Simulation summary

compound & space group & case & functional & remark & result \\
\hline
hexagonal La2O3 & - & P incorporated on the La sublattice & DFT (r2SCAN) & - & Bader charge of the P atom in charge state +2 3.87 e; Bader charge of the P atom in charge state 0 2.30 e \\
ordered In0.125Al0.875N & Cm & P incorporated on the N sublattice, atomically ordered alloy, substitution at the 2a Wyckoff site, 4 neighbouring Al atoms, average site–Al distance 1.94 Å & DFT (r2SCAN) & this charge state isn't settled & Bader charge of the P atom in charge state +6 2.03 e; Bader charge of the P atom in charge state +3 -0.44 e; Bader charge of the P atom in charge state +2 -1.06 e; Bader charge of the P atom in charge state +1 -1.79 e; Bader charge of the P atom in charge state 0 -2.34 e \\